Computed values

hybrid DFT (HSE06) predicts that SSeSn₂ (P2₁/c) (remark: doubtful: it includes the strain energy of another functional's geometry) has an energy relative to the Pmn21 order of -0.901 meV/atom.
rev-vdW-DF2 predicts that Ge₂SSe (P2₁/m) has an energy relative to the Pmn21 order of -0.339 meV/atom.
optB88-vdW gives SSe₃W₂ (Pmm2) an energy relative to the Pmn21 order of 0.835 meV/atom.
hybrid DFT (HSE06) predicts that O₄TaY (Imm2) (remark: doubtful: it includes the strain energy of another functional's geometry) has an energy relative to the Pmn21 order of -0.001 meV/atom.
hybrid DFT (HSE06) predicts that SnGeS2 (Pmc21) (remark: doubtful: it includes the strain energy of another functional's geometry) has an energy relative to the Pmn21 order of -2.984 meV/atom.
SevenNet-l3i5+D3(BJ) (machine-learned potential) gives MgS₄Zn₃ (Pmc2₁) an energy relative to the Pmn21 order of 0.535 meV/atom.
rigid-ion Morse (force field) predicts that SnSiO4 (Pmn21) (Pm order with 33% unlike pairs) has an energy relative to the Pmn21 order of 0.003 meV/atom.
DFT (PBE) predicts that HfO₄Ti (Pmma) (Pmma order with 0% unlike pairs) (remark: doubtful: it includes the strain energy of another functional's geometry) has an energy relative to the Pmn21 order of -4.578 meV/atom.
DFT (LDA) gives LiGaS2 (P-4m2) (remark: doubtful: it includes the strain energy of another functional's geometry) an energy relative to the Pmn21 order of -77.25 meV/atom.
DFT (r2SCAN) predicts that Cu₃PS₄ (Pc) (remark: doubtful: it includes the strain energy of another functional's geometry) has an energy relative to the Pmn21 order of 149.3 meV/atom.
hybrid DFT (HSE06) gives As₂Ga₃P (Imm2) (remark: doubtful: it includes the strain energy of another functional's geometry) an energy relative to the Pmn21 order of -1.007 meV/atom.
DFT (LDA) predicts that GeSiO4 (P2/m) (remark: doubtful: it includes the strain energy of another functional's geometry) has an energy relative to the Pmn21 order of -3.267 meV/atom.
optB88-vdW gives W2Se3Te (Pmm2) (remark: doubtful: it includes the strain energy of another functional's geometry) an energy relative to the Pmn21 order of -0.679 meV/atom.
DFT (PBE) gives Al₃AsP₂ (Imm2) an energy relative to the Pmn21 order of -0.985 meV/atom.
hybrid DFT (HSE06) gives S₃SeW₂ (Pmc2₁) (remark: doubtful: it includes the strain energy of another functional's geometry) an energy relative to the Pmn21 order of -0.669 meV/atom.